Calculated properties

When a (110)-oriented surface of hafnium tantalum nitride (HfTa2N) (P4/nmm) is calculated with DFT-r2SCAN, the specific surface energy is 2.21 J m⁻².
When tungsten molybdenum oxide (W2MoO9) (P2) (temperature: 300) is calculated with DFT-HSE06, the κL along c at 300 K (HSE06, phonon BTE) is 3.41 W/(m K).
We ran DFT-r2SCAN on a (101)-oriented surface of potassium nickel fluoride (KNiF5) (P212121) (spin-unpolarized) and found that its specific surface energy is 0.36 J m⁻².
We ran MPB, on r2SCAN with the gap of HSE06 on MgZn4Be3Te8 (P1) and found that its smallest centre-to-centre separation of a waveguide pair at λ = 633 nm is 614 nm.
We ran Boltzmann equation in r2SCAN, with Ca's mass set to 173.1 on CaZnGaSi5As2 (P-3m1) (temperature: 300, mass of: Ca, mass: 173.1) and found that its off-diagonal share of the phonon thermal conductivity at 300 K from r2SCAN Boltzmann transport with one atomic species assigned a different mass is 2.15 %, its Γ_4ph/Γ_total of heat-carrying phonons at 300 K (r2SCAN, BTE, mass of one element changed) is 11.5 %, its phonon mean free path at 50% cumulative lattice thermal conductivity at 300 K (BTE, r2SCAN, one element's mass changed) is 29.3 nm, its κph,a (300 K, r2SCAN BTE, modified mass for one atomic species) is 15.13 W/(m K), its b-axis lattice thermal conductivity at 300 K (BTE, r2SCAN) with the atomic mass of one element changed is 15.13 W/(m K) and its r²SCAN Boltzmann transport lattice thermal conductivity κ_lat along c at 300 K with an artificial mass for one element is 2.16 W/(m K).
When Mg3VS4 (R-3m) (temperature: 300) is calculated with r2SCAN+rVV10 (remark: without scattering by spins), the κL along the highest-κ direction at 300 K (r2SCAN, BTE) is 11.01 W/(m K), the isotopically pure average lattice thermal conductivity at 300 K (r2SCAN, BTE) is 10.80 W/(m K), the phononic thermal conductivity κph parallel to the crystallographic a axis at 300 K from the BTE at the r2SCAN level is 11.01 W/(m K), the b-axis κl at T = 300 K obtained by solving the BTE with the r²SCAN functional is 11.01 W/(m K) and the c-axis κ_lat at 300 K from first-principles Boltzmann transport (r²SCAN) is 9.29 W/(m K).
We ran DFT-r2SCAN on silver telluride (Ag5Te4) (Pmm2) and found that its B0 is 30 GPa.
We ran PBEsol, with HSE06's band energies on rubidium tin oxide (Rb2Sn2O3) (Pmmn) and found that its acoustic-phonon contribution to the hole resistivity, to the nearest 5% is 0.00 %, its hole transport relaxation time τh is 20 fs, its mobility of holes along the most favourable axis, computed using full matrix elements is 120 cm²/(V s), its magnitude of the Seebeck coefficient at a hole concentration of 10¹⁸ cm⁻³ in that model is 320 uV/K, its hole density-of-states effective mass (HSE06 bands) is 0.30 mₑ and its product of the hole mobility and the 3/2 power of the relative DOS effective mass is 19 cm²/(V s).
When ZnGa5P6 (Cm) is calculated with DFT-PBEsol, the volume is 19.9 A^3/atom.
When rhombohedral lead zirconate (R3c) is calculated with DFT-r2SCAN (remark: with spin-orbit coupling), the E_hull (compound itself excluded from the hull) is 48 meV atom⁻¹.
We ran DFT-r2SCAN on MoOsB3 (P63mc) and found that its E_form is -0.27 eV/atom.
When intermetallic RuAl2 (I4/mmm) is calculated with Boltzmann transport at a constant relaxation time (r2SCAN's bands fitted to HSE06's, with spin-orbit coupling), the Seebeck coefficient at 600 K and an electron concentration of 10²⁰ cm⁻³ in the constant relaxation time approximation is -343 uV/K, the hole conductivity effective mass m*c (p = 10²⁰ cm⁻³, T = 600 K) is 0.24 mₑ, the p-type Seebeck coefficient S (CRTA, p = 10²⁰ cm⁻³, T = 600 K) is 153 uV/K, the n-type PF_best/PF_worst at 600 K and the optimal doping for the best axis is 1.4, the peak σS² along the most favourable axis relative to σS² along the least favourable axis at equal p-type doping (600 K) is 1.6 and the n-type Nv*K* at 600 K and a carrier density of 10²⁰ cm⁻³ is 7.2.
When a (10-11)-oriented surface of chromium cobalt beryllium boride (Cr3CoBe3B2) (P-62m) is calculated with DFT-PBEsol, the specific surface energy is 3.43 J m⁻².
When Ba2SnSbO6 (P4/mmm) is calculated with r2SCAN+rVV10, the shear modulus G is 91 GPa and the elastic modulus is 228 GPa.
When a (11-22)-oriented surface of titanium tantalum nitride (TiTa4N6) (P6322) is calculated with DFT-r2SCAN, the vacuum work function is 4.20 eV.
We ran DFT-r2SCAN on copper gold tantalum telluride (Cu2AuTaTe4) (P-42m) and found that its net spin moment is 0.00 μB/atom.
When a (100)-oriented surface of intermetallic TiPtPb (F-43m) is calculated with DFT-r2SCAN, the specific surface energy is 1.49 J m⁻².
We ran DFT-r2SCAN on a (10-10)-oriented surface of Ti4SiC3 MAX phase and found that its specific surface energy is 2.10 J m⁻².
We ran DFT-HSE06 on sodium lutetium magnesium sulfide (NaLuMg6S8) (R-3m) and found that its volume is 22.6 A^3/atom.
When strontium magnesium antimonide (Sr2Mg2Sb3) (C2/m) is calculated with derived from AMSET without the carriers' screening of phonons (r2SCAN's bands fitted to HSE06's, with spin-orbit coupling), and from the phonons' Boltzmann equation (r2SCAN+rVV10), the peak n-type ZT at 300 K with the calculated lattice thermal conductivity is 0.08.
When the (101) surface of Cu2SiP2 (I-42d) is calculated with DFT-r2SCAN, the specific surface energy is 0.70 J m⁻².
We ran DFT-HSE06 on LiLa2O2(AsO4) (P-1) and found that its calculated direct band gap is 5.48 eV.
We ran HSE06+D3 on GePS (Pnna) and found that its lattice contribution to the a-axis thermal conductivity at 300 K (HSE06 + BTE) is 9.09 W/(m K), its HSE06 phonon thermal conductivity in the b direction at 300 K from Boltzmann transport theory is 10.27 W/(m K), its κL along c at 300 K (HSE06, phonon BTE) is 1.57 W/(m K), its four-phonon scattering rate normalized to the total rate for heat-carrying phonons at 300 K (BTE at the HSE06 level) is 12.3 %, its κph at 300 K along the most thermally conductive direction, from the BTE at the HSE06 level is 10.27 W/(m K) and its phonon mean free path at which the normalized cumulative κL reaches 0.5 (BTE with HSE06, T = 300 K) is 58.9 nm.
We ran PBEsol, for the best-conducting or the mean polarisation on intermetallic NiCu3Ga4Al4 (P-43m) (wavelength: 633, thickness: 10) (remark: above a zero of ε1 at 1.95 eV that is too damped to count) and found that its lowest plasmon resonance energy (max-conductivity or avg. polarization) is 15.43 eV.
We ran DFT-r2SCAN on lithium barium yttrium telluride (Li2BaY4Te6) (P3m1) and found that its net spin moment is 0.00 μB/atom.
We ran DFT-r2SCAN on intermetallic Ra3Sn (Pnma) and found that its volume is 55.3 A^3/atom.
When a (110)-oriented surface of titanium tungsten boride (Ti2WB4) (Imm2) is calculated with DFT-r2SCAN, the specific surface energy is 3.32 J m⁻².
We ran DFT-r2SCAN on intermetallic KBaBi (F-43m) and found that its E_form is -0.89 eV/atom.
We ran DFT-PBEsol on iron gallium nitride (Fe2Ga3N5) (I-4m2) and found that its net spin moment is 0.00 μB/atom.
When cadmium nickel oxide (CdNi2O4) (R-3m) is calculated with DFT-r2SCAN (remark: the magnetic order is undecided), the net spin moment is 0.00 μB/atom.
When Mg4HgCd3Zn4As8 (C2/c) is calculated with DFT-r2SCAN, the volume is 23.2 A^3/atom.
We ran DFT-r2SCAN on zinc tin oxide (ZnSnO2) (C2/m) and found that its mass density is 5.87 g/cm^3, its E_hull (compound itself excluded from the hull) is 128 meV atom⁻¹ and its cohesive energy is 3.99 eV/atom.